Simulation summary

The point defect I_S (next to 4 Cd) in tetragonal Cd3HgS4 in P-4m2, tetragonal (1 of 16 replaced) was studied in r2SCAN+D3(BJ), where its substitutional energy equals 1.15 eV. Co substituting for Au in TiAu4 in C2/m (1 in 24) was studied in vdW-DF-cx (remark: doubtful: it includes the strain energy of another functional's geometry), where its substitutional energy equals 0.20 eV. The point defect Sc_Y (16-fold site) in monoclinic Cu7Y3Zn2 in C2/m, monoclinic (1 of 9 replaced) was studied in r2SCAN, where its substitutional energy equals -0.12 eV. The point defect S_O in orthorhombic FHHgO in P212121, orthorhombic (1 of 8 replaced) was studied in rVV10, where its substitutional energy equals 1.25 eV. Within HSE06, the point defect Ir_Sn in pyrite-type O2Sn in Pa-3, cubic (1 of 8 replaced) is found to have a substitutional energy of 3.36 eV. As substituting for Ge (site 2 of 4) in Sn3Ge4 in R-3m (1 in 24) was studied in r2SCAN+D3(BJ)-ATM, where its substitutional energy equals 0.28 eV. N substituting for S (site 1 of 6) in TaMoS3Te in Pm (1 in 12) was studied in MACE-MPA-0 (machine-learned potential) (remark: doubtful: it includes the strain energy of another functional's geometry), where its substitutional energy equals 1.63 eV. Within r2SCAN, the point defect Cd_Mn in tetragonal FeGeMn2 in P4/mmm, tetragonal (1 of 16 replaced) (remark: doubtful: it relaxed to a cell whose proportions differ from the given one's by over 8%) is found to have a substitutional energy of 1.56 eV. The point defect W_Nb in rhombohedral CNNbTa in R-3m, rhombohedral (1 of 8 replaced) was studied in r2SCAN, where its substitutional energy equals 2.10 eV. The point defect Se_Mo in cubic perovskite BaMoO3 in Pm-3m, cubic (1 of 8 replaced) was studied in PBEsol (remark: doubtful: the cell's symmetry or starting geometry may have kept it from a lower structure), where its substitutional energy equals 5.53 eV. Within r2SCAN+D3(BJ)-ATM, Li substituting for Zn (site 2 of 2) in HgZnTe2 in P2 (1 in 6) is found to have a substitutional energy of -0.25 eV. Ga substituting for Pb in PbB2ZrO6 in R-3 (1 in 7) was studied in HSE06 (remark: doubtful: it includes the strain energy of another functional's geometry), where its substitutional energy equals 2.11 eV.